Simulation summary

compound; symmetry; experiment; functional; ΔHf [eV atom⁻¹]
Li9NSe3; Pm-3m; -; PET-OMat-S (machine-learned potential); -1.01
TaAl; I41/amd; TaAl (phase not stated): formation enthalpy = -19.2 kcal/mol (298 K); PET-MAD-S 1.6 (machine-learned potential); -0.28